First-principles data

Formula & Space group & Functional & Result \\
\hline
Ta-Ir compound TaIr3 & R-3m & SevenNet-0 (machine-learned potential) & elastic stiffness constant C44 46.33 GPa; VRH Poisson's ratio 0.422; longitudinal wave speed cL in a polycrystal 4.334 km s⁻¹; transverse wave speed cT in a polycrystalline solid 1.590 km s⁻¹; Debye temperature ΘD from the average sound velocity 217.2 K \\
thallium chromium vanadium iodide TlCrVI6 & P312 & MACE-MPA-0 (machine-learned potential) & elastic stiffness constant C44 6.78 GPa; VRH Poisson's ratio 0.282; longitudinal wave speed cL in a polycrystal 2.164 km s⁻¹; transverse wave speed cT in a polycrystalline solid 1.192 km s⁻¹; Debye temperature ΘD from the average sound velocity 115.7 K \\
Hf2Ni2Au & P4/mbm & PET-OMat-S (machine-learned potential) & elastic stiffness constant C44 78.65 GPa; VRH Poisson's ratio 0.328; longitudinal wave speed cL in a polycrystal 4.215 km s⁻¹; transverse wave speed cT in a polycrystalline solid 2.134 km s⁻¹; Debye temperature ΘD from the average sound velocity 281.9 K \\
Sr6GeO8 & Fm-3m & GGA-PBEsol & elastic stiffness constant C44 52.90 GPa; VRH Poisson's ratio 0.251 \\